Computed values

hexagonal La1 Si3 (P63/mmc, No. 194) by r2SCAN -> nearest neighbours (Si–Si) 2.49 Å, nearest neighbours (La–Si) 3.18 Å